Q: What does PBEsol give for Ni2Pd2SiGe3 [Pm] (+3% biaxial strain in the (001) plane, other dimensions held)?
A: The near-Fermi-level density of states (DOS, window half-width ≈ 0.2 eV) is 0.332 states/eV per atom, the energy relative to the unstrained structure is 25.00 meV per atom and the half-trace of the in-plane stress tensor (compression negative) is 8.861 GPa.

Task: estimate the PBEsol result for h-RuHfP.
Answer: near-Fermi-level density of states (DOS, window half-width ≈ 0.2 eV) 0.591 states/eV per atom